Calculated properties

Crystal  Space group  Method  Remark  ε(0)
rhombohedral Al1 N2 Y1  R-3m, No. 166  PBEsol  doubtful  53.5